Computed values

r2SCAN predicts that Mo as a dilute alloying solute in Au15Ag40Mo [#1] (remark: with the Mo on Ag) has a dopant heat of solution ΔH_sol of 1.94 eV, a dopant solution energy at the solubility limit of 1.94 eV, a solute misfit volume ΔV of 0.6 Å^3 and an Eb (solute–vacancy) of -0.01 eV.

r2SCAN gives Al as a dilute alloying solute in AlHf24Ge15 [#44] a dopant heat of solution ΔH_sol of -0.17 eV, a dopant solution energy at the solubility limit of 0.34 eV, a solute misfit volume ΔV of 2.0 Å^3 and an Eb (solute–vacancy) of -0.56 eV.

r2SCAN gives In as a dilute alloying solute in InW31 [#225] a dopant heat of solution ΔH_sol of 1.87 eV, a dopant solution energy at the solubility limit of 1.87 eV, a solute misfit volume ΔV of 3.4 Å^3 and an Eb (solute–vacancy) of 0.75 eV.

r2SCAN predicts that Au as a dilute alloying solute in Ga24AuCo11 [#139] (remark: with the Au on Ga) has a dopant heat of solution ΔH_sol of 0.10 eV, a dopant solution energy at the solubility limit of 0.31 eV, a solute misfit volume ΔV of 4.9 Å^3 and an Eb (solute–vacancy) of 0.15 eV.